DFT results

A two-dimensional structure of Mo1 Se4 Ti1 (Cm) (2L) was studied in rVV10, where its energy of cleavage equals 0.50 J m-2.